Calculated properties

## diamond cubic Si, substitutional Te dopant, charge +1, spin 1/2, about Td symmetry, nucleus: Si with 4 Si at 2.36 Å, 4.26 Å from the atom with the most spin, mean of 12 alike
PBEsol on HSE06 geometries results
remark: probably depends on the cell's size; sensitive to the k-mesh; rough, as it's sensitive to the k-mesh; the isotropic part lacks core polarization
isotropic hyperfine interaction with the ²⁹Si nucleus: -5.76 MHz
A_dip(²⁹Si) (A∥ = A_iso + 2A_dip): -0.05 MHz

## 4H-SiC, Si-site vacancy adjacent to C on the Si site, 4H polytype, charge -2, spin 1, on the hexagonal site of Si and the quasi-cubic site of Si, about C1 symmetry, nucleus: Si with 4 C at 1.83 to 1.93 Å, 3.53 Å from the atom with the most spin
DD-PBE0 on HSE06 geometries results
remark: the isotropic part lacks core polarization
isotropic hyperfine interaction with the ²⁹Si nucleus: 13.4 MHz
A_dip(²⁹Si) (A∥ = A_iso + 2A_dip): 0.17 MHz

## beta-Si3N4 (P63/m), Si on N's site, charge +2, spin 1/2, on the N site with 3 Si at a mean 1.73 Å, about C1 symmetry, nucleus: Si with 1 N at 1.88 Å and 3 Si at 2.21 to 2.33 Å, part of the defect and with the most spin
HSE06 results
remark: the isotropic part lacks core polarization
isotropic hyperfine interaction with the ²⁹Si nucleus: 20.2 MHz
A_dip(²⁹Si) (A∥ = A_iso + 2A_dip): -59.0 MHz

## alpha-quartz SiO2 (P3221, trigonal), Si-site vacancy adjacent to As at the Si position, charge 0, spin 1/2, about C1 symmetry, nucleus: Si with 4 O at 1.60 to 1.69 Å, 2.44 Å from the atom with the most spin
DD-PBE0 on HSE06 geometries results
remark: the isotropic part lacks core polarization
isotropic hyperfine interaction with the ²⁹Si nucleus: 9.81 MHz
A_dip(²⁹Si) (A∥ = A_iso + 2A_dip): 0.66 MHz